RuTiZrHfN4 (space group Pm), periodic 2/2 multilayer / PET-MAD-S 1.6 (machine-learned potential) / K0: 251 GPa